DFT results

- bare (0001) face of beta-Si3N4, N atom (bonded to 2 C and Zr, and to Si of the surface; one of 3 alike) of intact adsorbed Zr(NEtMe)4, coverage 0.67 per nm²: r2SCAN ΔSCF on r2SCAN+rVV10 geometries (remark: its lab check passed, but had no case like this; the surface is metastable, as it has a lower form; partly dissociated, with a bond stretched by over 18%) BE(N 1s) relative to E_vac of the surface prior to adsorption (single-line experimental calibration) 404.51 eV, N 1s core-level shift with respect to the substrate line 1.87 eV, initial-state contribution to the N 1s core-level shift relative to the substrate peak 1.78 eV, final-state (screening) contribution to the N 1s binding energy shift from the substrate line 0.09 eV
- hydroxylated monoclinic ZrO2(001) surface (7.5 bridging OH/nm²), N atom (in C6H16HfN2; bonded to 2 C and Hf, and to Zr of the surface) of the adsorbed product of the step O-H* + O-Hf(NEtMe)3* → (O)2Hf(NEtMe)2* + HNEtMe (earlier: Hf(NEtMe)4 binds at O-H and loses NEtMe as HNEtMe), coverage 0.93 per nm²: HSE06 ΔSCF on r2SCAN+rVV10 geometries (remark: its lab check passed, but had no case like this; the product may have lower forms) BE(N 1s) relative to E_vac of the surface prior to adsorption (single-line experimental calibration) 402.80 eV